Simulation summary

Within HSE06, a neutral Ru monovacancy in LaRuIrP2 [P4/nmm] (30-atom host supercell) is found to have a density of states within about 0.4 eV of the Fermi energy of 0.308 states/eV per atom.